Simulation summary

Calculations on cubic Sr₆In₂O (space group Fm3̄m) with TM yield a formation energy of -0.8 eV/atom.
Calculations on orthorhombic PbZn₃S₂Se₂ (space group Pmm2) with r²SCAN yield a formation energy of -0.7 eV/atom.
Calculations on orthorhombic MgCu₂SiTe₄ (space group Amm2) with HSE (remark: doubtful: it includes the strain energy of another functional's geometry) yield a formation energy of -0.3 eV/atom.
With DFT-LDA, we obtain for monoclinic ZrTi₂WC₄ (space group C2/m) (remark: doubtful: it includes the strain energy of another functional's geometry) a formation energy of -0.7 eV/atom.
Calculations on tetragonal La₂Li₃AlGa₄ (space group P4̄m2) with PBEsol+D3 (remark: doubtful: it includes the strain energy of another functional's geometry) yield a formation energy of -0.4 eV/atom.
Calculations on monoclinic NiGeF₄ (space group C2/c) with GGA-PBEsol yield a formation energy of -1.8 eV/atom.
With HSE, we obtain for rhombohedral NiZn₂Cu₄ (space group R3m) (remark: doubtful: it includes the strain energy of another functional's geometry) a formation energy of 0.0 eV/atom.
With AM05, we obtain for rhombohedral RbNa₂Au₃BiP (space group R3m) (remark: doubtful: it includes the strain energy of another functional's geometry) a formation energy of -0.3 eV/atom.
With MS-PBEl, we obtain for rhombohedral HgAg₄As₂ (space group R3̄m) (remark: doubtful: it includes the strain energy of another functional's geometry) a formation energy of 0.2 eV/atom.
Calculations on GdAuOS (space group Cmme) with GGA-PBEsol yield a formation energy of -2.0 eV/atom.
Calculations on CsNa2TaTeSe3 (space group Cm) with GGA-PBEsol yield a formation energy of -0.9 eV/atom.
Calculations on cubic Sc₄GeTe₃ (space group Pm3̄m) with r²SCAN yield a formation energy of -1.2 eV/atom.
With r²SCAN, we obtain for rhombohedral GdCuAl₄Ge₂ (space group R3̄m) a formation energy of -0.4 eV/atom.
Calculations on CrSi (space group P213) with MS2 (remark: doubtful: it includes the strain energy of another functional's geometry) yield a formation energy of -0.1 eV/atom. Measurements on it find a formation enthalpy of -15 kcal/mol (298 K).
With optB88-vdW, we obtain for orthorhombic TaZr₂Ru₄Ge₂Si₂ (space group Immm) (remark: doubtful: it includes the strain energy of another functional's geometry) a formation energy of -0.5 eV/atom.
Calculations on cubic NbGa₁₂ (space group Im3̄) with BEEF-vdW yield a formation energy of 0.0 eV/atom.
With HSE, we obtain for monoclinic FeNiCo₁₆ (space group C2/m) (remark: doubtful: it includes the strain energy of another functional's geometry) a formation energy of -0.2 eV/atom.
Calculations on rhombohedral HfNb₂Si₂C₅ (space group R3m) with HSE (remark: doubtful: it includes the strain energy of another functional's geometry) yield a formation energy of 0.0 eV/atom.
Calculations on rhombohedral MgSn₂As₂ (space group R3̄m) with r2SCAN+D3(BJ) (remark: doubtful: it includes the strain energy of another functional's geometry) yield a formation energy of -0.3 eV/atom.
Calculations on orthorhombic ZrGe (space group Pnma) with HSE (remark: doubtful: it includes the strain energy of another functional's geometry) yield a formation energy of -0.9 eV/atom.
Calculations on trigonal PbHgSe₂ (space group P3m1) with r²SCAN yield a formation energy of -0.4 eV/atom.
Calculations on monoclinic TiPtTe₄ (space group P2/m) with r2SCAN+D3(BJ) yield a formation energy of -0.5 eV/atom.
With HSE, we obtain for TiNb2Ru4Al (space group R3m) (R3m order with 25% unlike pairs) (remark: doubtful: it includes the strain energy of another functional's geometry) a formation energy of -0.8 eV/atom.
Calculations on rhombohedral BaGeF (space group R3̄m) with PET-MAD-S 1.6 (machine-learned potential) yield a formation energy of -2.4 eV/atom.